{"compound": "amorphous InGaZnO₄", "system": "O atom (bonded to 2 In and 2 Ga; 2.71 Å from the defect) at an O vacancy (charge 0; the missing O was bonded to 3 In and 1 Zn; nearest metals In at 1.5 Å, In at 2.0 Å, In at 2.4 Å, Zn at 2.5 Å and Zn at 3.1 Å)", "method": "HSE06 on r²SCAN geometries", "remark": "such values missed their lab check; a learned potential made the glass", "¹⁷O quadrupole coupling constant (C_Q) [MHz]": 2.19}
{"compound": "alpha-quartz silicon dioxide", "space_group": "P3₂21", "system": "B_Si–Cuᵢ, charge -1, spin 1/2, about C2 symmetry, nucleus: O with 2 Si at 1.59 to 1.65 Å, 3.57 Å from the atom with the most spin, mean of 2 alike", "method": "r²SCAN on HSE06 geometries", "remark": "this charge is never the stable one; in a test radical the isotropic part was over 25% off the all-electron value", "isotropic hyperfine parameter a for ¹⁷O [MHz]": -10.5, "electron–nuclear dipolar coupling constant T for ¹⁷O (A∥ = A_iso + 2T) [MHz]": -1.92}